Calculated properties

| compound | space group | method | (ρλ)_max (worst transport axis) [×10⁻¹⁶ Ω m²] | transport spin polarization [%] |
|---|---|---|---|---|
| BaLa2Ag | P4mm | r2SCAN meta-GGA | 30.9 | 1 |